Simulation summary

PBEsol run on SrAgSn (#189) (remark: without LO-TO splitting) finished: highest zone-center phonon = 148 cm-1
PET-MAD-S 1.6+D3(BJ) (machine-learned potential) run on AgAuCl4 (#12) (remark: without LO-TO splitting) finished: highest zone-center phonon = 334 cm-1
r2SCAN run on Mn2Zr2CSi2 (I4/mmm) (remark: doubtful; without LO-TO splitting) finished: highest zone-center phonon = 699 cm-1
MACE-MPA-0 (machine-learned potential) run on MnPt14Sn (#123) (remark: without LO-TO splitting) finished: highest zone-center phonon = 186 cm-1